Calculated properties

| Crystal | Space group | Case | Method | Result |
|---|---|---|---|---|
| triclinic NiCoO3 | #2 | neutral O vacancy | r²SCAN+U | net magnetic moment of the vacancy supercell relative to the pristine supercell 2 μB |
| Sm2Ir2Ge | Immm | - | r2SCAN | shear modulus G 34 GPa; elastic modulus (E) 94 GPa |